Calculated properties

HSE06 gives Si$_\text{Hf}$–F$_\text{O}$ in monoclinic hafnium(IV) oxide (charge 0, spin 1/2, on the O site with 3 Hf at a mean 2.08 Å, about C1 symmetry) a sum of F atomic spin populations of 0.05 electrons, a sum of Hf atomic spin populations of 0.04 electrons, a sum of O atomic spin populations of 0.31 electrons and a sum of Si atomic spin populations of 0.60 electrons.